DFT results

InPd₁₂Zr₃ in P4/mmm, gold incorporated on the palladium sublattice (Au_{Pd}) (site 3 of 5), substitution level 1/24
functional: PBEsol
N(E) within ~0.4 eV of EF: 0.121 states/eV per atom

SnGa₃Cu₄La₂ in C222, gold incorporated on the gallium sublattice (Au_{Ga}) (5-fold site), substitution level 1/9
functional: N12
N(E) within ~0.4 eV of EF: 0.551 states/eV per atom